Q: What does VASP (PBEsol, Makov-Payne) give for three-coordinate oxygen vacancy neighboring tantalum and lanthanum in HfO2 at a relative chemical potential Δμ(O) of −3 eV (remark: Fermi level 2 eV below the conduction edge)?
A: The formation energy is 1.98 eV.